Simulation summary

Hf$_{3}$S$_{5}$Se (R3, rhombohedral), free-standing 2D crystal, 2 layers thick / LDA / electron affinity 5.48 eV
magnesium indium selenide (R$\bar{3}$m, rhombohedral), free-standing 2D crystal, 2 layers thick / rev-vdW-DF2 / calculated smallest direct gap 0.469 eV
intermetallic CoCuSn$_{2}$ (P$\bar{3}$m1, trigonal), Vac$_\text{Co}^{×}$, 36-site supercell / PBEsol / avg. 1NN radial relaxation around the defect (+ outward, − inward) -0.011 Å / max. displacement of host atoms 0.047 Å
As$_{2}$In$_{5}$NP$_{2}$ (Cm, monoclinic), Vac$_\text{In}^{×}$ (site 5 of 5), 30-atom cell, μ$_{i}$ = μ$_{i}$(pure element) / PET-OMat-S+D3(BJ) (machine-learned potential) / E$_{form}$ 3.40 eV
ordered Sn$_{0.5}$Ge$_{0.5}$O$_{2}$ (100) (Pmn2$_{1}$, orthorhombic), 6.1 Å thick film / PBE / electron affinity 6.12 eV
ordered Ta$_{0.5}$Nb$_{0.5}$ (010) (Cmmm, orthorhombic), 7.0 Å thick film / PBEsol / electronic density of states near the Fermi level (within about 0.2 eV) 1.311 states/eV per atom
GeSiTi (110) (F222, orthorhombic), 8.5 Å thick film / PBE / E$_{vac}$ − E$_{F}$ 3.99 eV
cinnabar mercury telluride (10$\bar{1}$0) (P3$_{1}$21, trigonal), 10.4 Å thick film / PBE+D3(BJ) / electron affinity 4.38 eV; vs experiment: HgTe (F-43m): electron affinity = 5.5 eV
Cd2ZnTe3 (I-4m2), Mn substituting for Zn, 1 in 5 / PBEsol (remark: doubtful) / net magnetic moment of the simulation cell (spin only) 5.001 Bohr magnetons
HfTi2NbN4 (C2/m) / PBEsol / cell volume per atom 10.2 Å3/atom
GeMoO$_{4}$ (010) (Cmmm, orthorhombic), 10.1 Å thick film / PBE (remark: not the ground state) / γ$_{surf}$ 0.80 J/m^2
2H-molybdenum disulfide, Bi$_\text{Mo}$, +1% (0001) epitaxial strain, dopant fraction 1/8 / PBE+D3(BJ) / a 3.179 Å / lattice constant c 12.02 Å / average nearest-neighbor distance at the 6-coordinate dopant site 2.608 Å / per-atom volume change ΔV/V$_{0}$ -0.123 %
tin silicide SnSi$_{2}$ (Imm2, orthorhombic), (010) facet, H-passivated thin film, t = 12.3 Å / PBEsol / slab thickness between the outermost non-H nuclei 10.15 Å / smallest separation between two non-hydrogen atoms 2.345 Å
Co$_{3}$F$_{8}$Li$_{4}$O (Cm, monoclinic), Mn$_\text{Co}$ (site 2 of 3), substitution level 1/9 / r²SCAN / a 9.564 Å / length of lattice vector b 2.807 Å / lattice constant c 11.37 Å / average nearest-neighbor distance at the 6-coordinate dopant site 2.026 Å / per-atom volume change ΔV/V$_{0}$ 0.022 %
scandium indium selenide ScInSe$_{3}$ (P3m1, trigonal) / optB88-vdW / conduction-band effective mass 0.18 m_0
3R-tungsten disulfide, free-standing 2D crystal, 4 layers thick / PBE+D3(BJ) / mean distance to the closest neighbouring atom 2.408 Å / vertical height h between the lowest and highest atoms 21.33 Å / mean layer spacing 6.058 Å